Computed values

| Compound | Case | Theory | Remark | Result |
|---|---|---|---|---|
| clean Ni(111) | ordered monolayer of the carboxylic acid C7HF5O2 (R-COOH → RCOO* + ½ H2, R = pentafluorophenyl), molecular coverage 2.75 nm⁻², 1 per periodic cell | rev-vdW-DF2 | - | mean number of surface anchoring bonds 2 per molecule; mean d(O_mol–Ni_surf) 1.93 Å |
| bare Ta(110) | ordered monolayer of the carboxylic acid C7HF5O2 (R-COOH → RCOO* + ½ H2, R = pentafluorophenyl), 3.26 molecules per nm², 2 per cell | rev-vdW-DF2 | a carboxylate has bent over, and binds through its carbon too | mean number of surface anchoring bonds 7 per molecule; mean d(O_mol–Ta_surf) 2.14 Å; mean d(C_mol–Ta_surf) 2.61 Å |
| bare GaN(10-10) surface | ordered monolayer of the thiol C12H10S (R-SH → RS* + H*, R = biphenyl-4-yl, H* on a surface anion), molecular coverage 2.43 nm⁻², 2 per periodic cell | rev-vdW-DF2 | - | mean number of surface anchoring bonds 1.5 per molecule; mean d(S_mol–Ga_surf) 2.29 Å; d(C_mol–Ga_surf) 2.35 Å |
| pristine anatase TiO2(101) | ordered monolayer of the thiol C6HF5S (R-SH → RS* + H*, R = pentafluorophenyl, H* on a surface anion), molecular coverage 2.58 nm⁻², 1 per periodic cell | rev-vdW-DF2 | - | mean number of surface anchoring bonds 2 per molecule; d(S_mol–Ti_surf) 2.45 Å; d(F_mol–Ti_surf) 2.52 Å |